DFT results

ωB97X-D3(BJ) predicts that the pre-reactive complex for gas-phase ligand exchange between CuCl and Zn(C2H5)2 to form Cu(C2H5) and Zn(C2H5)Cl (2S+1 = 1) has a Zn-Cl internuclear distance for the bond formed in going from reactants to products of 3.90 Å and a Zn-Cl MBO (bond formed on reaction) of 0.06.